First-principles data

* elementary step RhCl(CO)₂* → RhCl(CO)* + CO* over Rh(111) in the presence of 4.0 preadsorbed NH species per nm², simulation cell of 1.01 nm² in the surface plane: harmonic transition-state theory on optB88-vdW//rev-vdW-DF2 (remark: the same calculation in rev-vdW-DF2 missed its lab check on clean surfaces' barriers; the barrier may be too high, as the path starts above the reactants' lowest state; the layer rearranges into a higher form than its reference, and a lower one may exist; the saddle is mainly another motion than the bond's breaking; may be too fast, as any rise to the separated fragments isn't counted) log₁₀ of the forward rate constant k_f (s⁻¹) at 200 °C 8.4, log₁₀ of the forward rate constant k_f (s⁻¹) at 300 °C 9.2, log₁₀ of the forward rate constant k_f (s⁻¹) at 400 °C 9.7, log10 of the unblocked reaction probability per gas-surface encounter at 300 °C (no blocking by the layer) 0.0
* SiO₂(101) (α-cristobalite, 4.9 NH₂/nm²), band of the C-H stretch of CH2 bonded to C and N (the lower in wavenumber of 2 such; 5 modes per cell) at the reacting site after the step N-H* + Hf(NEtMe)4 → N-Hf(NEtMe)3* + HNEtMe, lateral cell size 1.6 nm²: rev-vdW-DF2 (remark: one of several forms of this termination; the product may have lower forms) mean bond distance of the stretching bonds 1.113 angstrom